1. Cu (space group Fm3̄m, #225), interstitial hydrogen atom paired with a substitutional sulfur atom on the copper site, supercell, N_sites = 108: RPBE on rescaled r²SCAN geometries (remark: not checked against measurements) E_bind for the most energetically favourable geometry found (positive if bound) 0.040 eV